DFT results

DFT-r2SCAN gives monoclinic CaBiS2Br(100) surface (space group No. 12) (13.2 Å thick film) a theoretical Eg (direct) of 1.579 eV. DFT-r2SCAN predicts that ScAl2N3 (space group Cm) has a theoretical largest gap near EF of 4.012 eV and a theoretical gap between the highest occupied and lowest unoccupied levels of 4.012 eV.